Calculated properties

formula & space group & system & functional & remark & average outward displacement of the defect's nearest neighbors [angstrom] & largest atomic shift in the host crystal [angstrom] \\
\hline
Rb2ReBr6 & Fm-3m & neutral Br vacancy, 36-atom cell & r2SCAN & not the ground state & -0.031 & 0.227 \\